{"formula": "Zr4CAs", "sg": "Cmc21", "case": "(130) surface", "xc": "r²SCAN", "work function [eV]": 3.61}
{"formula": "Zr3As", "sg": "P42/n", "case": "(101) surface", "xc": "r²SCAN", "work function [eV]": 3.54}